Simulation summary

(101) twin-boundary diffusion of the Ni vacancy in MnP-type NiSi was studied in RPBE (remark: not checked against measurements), where its segregation energy from the same defect in bulk NiSi (negative if bound) equals -0.09 eV.